First-principles data

RPBE//rev-vdW-DF2 run on bond cleavage in Ta(NH3)Br3* yielding Ta(NH2)Br3* + H* on ε-TaN(10-11) terminated by N atoms finished: activation barrier relative to the adsorbed reactant = 1.00 eV
optB88-vdW//rev-vdW-DF2 run on AlH3(N(CH3)3)* decomposition to AlH3* and N(CH3)3* on the aluminum-terminated (100) surface of RuAl (remark: the same calculation in rev-vdW-DF2 missed its lab check) finished: activation barrier relative to the adsorbed reactant = 0.74 eV, saddle-point energy with respect to the gaseous reactant = -1.33 eV
r2SCAN+rVV10//rev-vdW-DF2 run on dissociation of HCN* into CH* and N* on the Si-terminated HfSi(210) surface (lattice parameters b < c < a) (remark: the same calculation in rev-vdW-DF2 missed its lab check) finished: activation barrier relative to the adsorbed reactant = 0.84 eV, saddle-point energy with respect to the gaseous reactant = -1.10 eV
r2SCAN+rVV10//rev-vdW-DF2 run on dissociation of adsorbed BI3 into adsorbed BI2 and I on Cu(111) (remark: the same calculation in rev-vdW-DF2 missed its lab check) finished: activation barrier relative to the adsorbed reactant = 0.00 eV, saddle-point energy with respect to the gaseous reactant = -2.50 eV
optB88-vdW//rev-vdW-DF2 run on the reaction AlI* → Al* + I* on Al/Ni-terminated NiAl(110) precovered with 3.2 I per nm², 0.94 nm² cell (remark: the same calculation in rev-vdW-DF2 missed its lab check on clean surfaces' barriers; the barrier may be too high, as the path starts above the reactants' lowest state; an earlier saddle may be higher) finished: activation barrier relative to the adsorbed reactant = 1.28 eV, activation energy of the reverse reaction from the separately adsorbed products = 0.67 eV, ΔE_TS relative to the clean surface (gas-phase reference for both) = 0.39 eV
r2SCAN+rVV10//rev-vdW-DF2 run on reaction Al(acac)(CH3)* → Al(CH3)* + acac* on Ru(0001), acac: acetylacetonate (remark: the same calculation in rev-vdW-DF2 missed its lab check) finished: activation barrier relative to the adsorbed reactant = 1.14 eV
optB88-vdW//rev-vdW-DF2 run on reaction Co(NO)* → Co* + NO* on Si-terminated CoSi2(111) (remark: the same calculation in rev-vdW-DF2 missed its lab check; an earlier saddle may be higher) finished: activation barrier relative to the adsorbed reactant = 1.49 eV
RPBE//rev-vdW-DF2 run on reaction SiCl3* → SiCl2* + Cl* on Si-terminated ZrSi2(021) (axes c < a < b) (remark: the barrier may be too low, as DFT didn't follow the whole path) finished: activation barrier relative to the adsorbed reactant = 0.50 eV
r2SCAN+rVV10//rev-vdW-DF2 run on CH3C(O)CHCCH2* dissociation to CH3CCHCCH2* + O* on the Al3Sc(111) surface exposing both Al and Sc (remark: the same calculation in rev-vdW-DF2 missed its lab check) finished: activation barrier relative to the adsorbed reactant = 0.65 eV, saddle-point energy with respect to the gaseous reactant = -2.81 eV
optB88-vdW//rev-vdW-DF2 run on reaction HI* → H* + I* on Al-terminated θ-CuAl2(001) precovered with 10.9 F per nm², supercell area of 1.46 nm² (remark: the same calculation in rev-vdW-DF2 missed its lab check on clean surfaces' barriers; the surface itself rearranges; the layer rearranges into a lower form than its reference; the layer has a lower arrangement that the search missed; counts from the reactant's rearranged layer; the top may be too high, as its layer is in a higher form than the reactant's; the search may have missed a lower arrangement of the layer; may include a further rebuilding of the surface; only an estimate, as no saddle converged; the top lies below the separated reactants or products) finished: activation barrier relative to the adsorbed reactant = -0.05 eV
optB88-vdW//rev-vdW-DF2 run on the reaction NH* → H* + N* on Al/Rh-terminated RhAl(110) (remark: the same calculation in rev-vdW-DF2 missed its lab check) finished: activation barrier relative to the adsorbed reactant = 1.75 eV
r2SCAN+rVV10//rev-vdW-DF2 run on SiF2CH3_ad → SiFCH3_ad + F_ad on TiSi2(021) (C49 phase, Si termination, axes b > c > a) (remark: the same calculation in rev-vdW-DF2 missed its lab check) finished: activation barrier relative to the adsorbed reactant = 0.91 eV
optB88-vdW//rev-vdW-DF2 run on SiCl3CH2CHCH2* dissociation to SiCl2CH2CHCH2* + Cl* on Si-terminated RhSi(011), a MnP-type structure indexed with b < a < c (remark: the same calculation in rev-vdW-DF2 missed its lab check) finished: activation barrier relative to the adsorbed reactant = 0.98 eV, saddle-point energy with respect to the gaseous reactant = -0.25 eV
optB88-vdW//rev-vdW-DF2 run on reaction Ti(N(CH3)2)3* → Ti(N(CH3)2)2* + N(CH3)2* on N/Ti-terminated TiN(100) (remark: the same calculation in rev-vdW-DF2 missed its lab check) finished: activation barrier relative to the adsorbed reactant = 1.57 eV
rev-vdW-DF2 run on dissociation of adsorbed Zn(C2H5)F into adsorbed Zn(C2H5) and F on Rh(111) (remark: this method missed its lab check) finished: activation barrier relative to the adsorbed reactant = 0.23 eV, saddle-point energy with respect to the gaseous reactant = -1.06 eV
optB88-vdW//rev-vdW-DF2 run on CH2CH(ads) → CH2C(ads) + H(ads) on Al-terminated Al3Ti(110) (remark: the same calculation in rev-vdW-DF2 missed its lab check) finished: activation barrier relative to the adsorbed reactant = 0.44 eV
RPBE//rev-vdW-DF2 run on the reaction CHOH* → COH* + H* on Si-terminated TaSi2(10-12) (remark: the surface itself rearranges) finished: activation barrier relative to the adsorbed reactant = 0.62 eV
RPBE//rev-vdW-DF2 run on reaction Ir(acac)(CO)* → Ir(CO)* + acac* on Si-terminated IrSi(011) (axes b < a < c), acac: acetylacetonate (remark: the barrier may be far too high, as the path may not begin at the reactant's lowest pose) finished: activation barrier relative to the adsorbed reactant = 1.13 eV
RPBE//rev-vdW-DF2 run on the reaction HI* → H* + I* on Mo(321) (remark: the saddle is mainly another motion than the bond's breaking) finished: activation barrier relative to the adsorbed reactant = 0.09 eV, saddle-point energy with respect to the gaseous reactant = -0.33 eV
RPBE//rev-vdW-DF2 run on reaction Ni(cyclo[CCHCHCHCH])* → Ni* + cyclo[CCHCHCHCH]* on Ni-terminated δ-Ni2Si(100) (axes b < a < c) (remark: the saddle has no imaginary mode on a rigid slab) finished: activation barrier relative to the adsorbed reactant = 0.64 eV
r2SCAN+rVV10//rev-vdW-DF2 run on ring-opening reaction of cyclo[CCCH2CHCCCH2CH]* to adsorbed CCH2CHCCCH2CHC over Ir(111) (remark: the same calculation in rev-vdW-DF2 missed its lab check) finished: activation barrier relative to the adsorbed reactant = 1.25 eV
r2SCAN+rVV10//rev-vdW-DF2 run on CH2NH* → CHNH* + H* on the Mo/Si-terminated (110) surface of tetragonal MoSi2 (remark: the same calculation in rev-vdW-DF2 missed its lab check) finished: activation barrier relative to the adsorbed reactant = 0.72 eV, saddle-point energy with respect to the gaseous reactant = -1.67 eV
rev-vdW-DF2 run on dissociation of adsorbed SiH3Br into adsorbed SiH2Br and H on W(110) (remark: this method missed its lab check; it probably has a faster way to split) finished: activation barrier relative to the adsorbed reactant = 0.01 eV, saddle-point energy with respect to the gaseous reactant = -2.76 eV
optB88-vdW//rev-vdW-DF2 run on dissociation of adsorbed SiCl(CH3)2 into adsorbed Si(CH3)2 and Cl on Co(0001) (remark: the same calculation in rev-vdW-DF2 missed its lab check) finished: activation barrier relative to the adsorbed reactant = 0.05 eV